isotropic Eliashberg theory in PBEsol predicts that tetragonal Cu2As [P4/nmm, no. 129] has a superconducting critical temperature T_c from the isotropic Eliashberg equations of 0.3 K.
r²SCAN gives hexagonal RaAu2 [P6/mmm, no. 191] a solar absorptance α_s (flat surface) of 53 %, a plasmonic quality factor −ε_1/ε_2 at 633 nm of 0.00, a reflectance at 633 nm of 45 % and a visible light transmission (VLT) at 10 nm film thickness of 36 %.
r2SCAN+rVV10 predicts that tetragonal CsAuH2 [I4/mcm, no. 140] has a magnetization M of 0.00 μB per atom.
r²SCAN gives Ti2Nb12Cu [I4/mmm] an atomic volume of 17.4 Å^3/atom.
HSE06 predicts that triclinic CsK2As7P4 [P-1, no. 2] has a calculated band gap of 2.02 eV.
HSE06 predicts that ZnAlAsSe [R3m] has a calculated E_g (direct) of 2.36 eV, a volumetric mass density of 4.44 g/cm^3 and an energy above the convex hull of competing phases of 4 meV atom⁻¹.
r2SCAN, of the electrons alone, at long wavelengths gives trigonal AcTaSiO6 [P312, no. 149] an index of refraction (n) of 1.932 and a birefringence of 0.077.
HSE06 gives orthorhombic NaGa5Ti2O12 [Pbam, no. 55] a calculated band gap of 4.56 eV.